Calculations on HfNbN2 [R-3m] with a learned potential, on a structure that the potential relaxed and DFT didn't yield a volume by a learned potential, on a structure that it relaxed and DFT didn't of 11.06 Å³ per atom, a formation energy by a learned potential, on a structure that it relaxed and DFT didn't of -1.518 eV per atom and an energy above rivals by a learned potential, on a structure that it relaxed and DFT didn't of 72 meV per atom. Calculations on Cs$_2$Tl$_2$PtSn$_2$Te$_9$ [Fmmm, no. 69] with r2SCAN+rVV10 yield a bulk modulus of 23 GPa. With r2SCAN+rVV10, we obtain for SnBi$_6$Sb$_2$Se [R3m, no. 160] a transmittance of daylight through a film 10 nm thick of 10 %, a plasmonic quality −ε1/ε2 at 633 nm of 0.20, a reflectance at 633 nm of 70 %, a contrast of the reflectance between polarisations at 633 nm of 9 points, a mean ε2 of the transitions between bands from 800 to 2500 nm of 54.9 and a mean absorption of a small sphere in water from 700 to 1350 nm of 2.1 μm² per μm³. With r2SCAN+rVV10, we obtain for the (110) surface of LiInSi [F-43m] a surface energy of 0.90 J/m².